Compound, System, Functional, Remark, Result
a-Al₂O₃ with OH coverage of 7.2 nm⁻², "surface Al atom (bonded to 5 O, and to N of the adsorbate; 2.0 Å below the adsorbate-free surface's top heavy atom) beside intact adsorbed N2H4, adsorbed at an areal density of 0.90/nm²", PBEsol ΔSCF on r²SCAN+rVV10 geometries, "one small patch, and a learned potential made the glass; the surface is metastable, as it has a lower form; its calibration, in a metal, may not carry over", aluminum 2p3/2 ionisation energy referred to the adsorbate-free surface's vacuum level after calibration against a single measured line 79.55 eV
clean (110) surface of RuAl, "surface Al atom (bonded to 6 Ru and 4 Al, and to Ta of the adsorbate; level with the adsorbate-free surface's top heavy atom; one of 2 alike) beside reacted TaCl5 (split into Cl4Ta (on Al and Ru) and Cl (on Al and Ru)), adsorbed at an areal density of 1.00/nm²", RPBE ΔSCF on r²SCAN+rVV10 geometries, "its lab check passed, but had no case like this; its calibration, in a metal, may not carry over; other products may be lower", Al 2p3/2 core-electron binding energy (CEBE) from EF on a scale anchored to one measured line 71.99 eV
AlN(0001) with 3/4 ML of F (1 ML = one per top-layer Al atom), surface Al atom (bonded to 3 N and 2 F; 1.7 Å below the surface's top heavy atom; one of 3 alike), PBEsol ΔSCF on r²SCAN+rVV10 geometries, "its lab check passed, but had no case like this; the slab has an unscreened polarization field; its calibration, in a metal, may not carry over", vacuum-referenced Al 2p3/2 core-level binding energy calibrated against one experimental peak 81.08 eV